First-principles data

| compound | functional | remark | bond dissociation enthalpy at 298 K [kJ/mol] |
|---|---|---|---|
| gas-phase reaction Al(OH)3 → Al(OH)2 + OH | r2SCAN-D4//PBE0-D3(BJ) | not checked against measurements | 516.2 |